* GaN(0001), with H on three in four of the top Ga atoms, recoil ejection of N from the surface, single trajectory, N bonded to 4 Ga atoms of the slab and 2.31 Å lower than the highest atom, given 11.93 eV of kinetic energy along the outward normal, 1.05 nm² supercell, T = 0 K: r2SCAN molecular dynamics nitrogen height increase Δh at 50.73 fs 3.51 angstrom, nitrogen height increase Δh at 67.12 fs 4.01 angstrom, nitrogen height increase Δh at 87.45 fs 4.51 angstrom